Within r2SCAN+rVV10, KBiGeS4 (space group P21/c) is found to have a magnetic moment of 0.00 μB per atom.